Computed values

Task: estimate the r2SCAN+D3(BJ) result for V4Se3S5 (Cm, No. 8) (remark: doubtful: it includes the strain energy of another functional's geometry).
Answer: ΔHf -1.0 eV atom⁻¹

Q: What does GGA-PBEsol give for La4Cu2O (I4/mmm, No. 139)?
A: The density of electronic states g(E) within roughly 0.4 eV on either side of the Fermi level is 0.829 states/eV per atom.

Task: estimate the MS0 result for the (0001) Ta4Mo surface (R-3m, No. 166) (4.7 Å film).
Answer: density of electronic states g(E) within roughly 0.2 eV on either side of the Fermi level 1.065 states/eV per atom

Q: What does EAM (force field) give for Co2PdPtNi8 (C2/m, No. 12)?
A: The bulk modulus B is 188 GPa.